α-cristobalite SiO2(101) with a surface F concentration of 4.9 × 10¹⁴ atoms/cm², etch step (*O)3SiF + H(g) → (*O)2SiHF + *O• (H• breaking the Si-O back bond, from the Si side), 1.63 nm² cell by HSE06-D3(BJ)//r2SCAN+rVV10 with a CCSD(T) cluster correction (remark: not checked against measurements) => adsorption energy before reaction (negative if bound) -0.03 eV
2×1-reconstructed clean Si(001), reaction Si3H8(g) → Si3H7* + H* (dissociative adsorption) at facing atoms of two dimer rows (bare Si and bare Si), 2.36 nm² cell by r2SCAN+rVV10 (remark: not checked against measurements) => adsorption energy before reaction (negative if bound) -0.75 eV, reaction energy (from the separated reactants to the product) -2.34 eV